compound & space group & case & theory & remark & shortest Au–Au bond length at peak stress among bonds present in the unstrained crystal [angstrom] & maximum Au-Au distance at maximum stress among pairs that are neighbors at zero strain [angstrom] \\
\hline
gold (Au) & Fm$\bar{3}$m, cubic & sheared along [110] on (001), cell otherwise free to relax & r2SCAN & past the first instability in r2SCAN & 2.84 & 3.12 \\